Calculated properties

Compound & Symmetry & System & Method & Surface energy [J/m²] \\
\hline
(1 0 0) Na4AgCl5 surface & Immm & film thickness 6.0 Å & PET-OMat-S (machine-learned potential) & 0.32 \\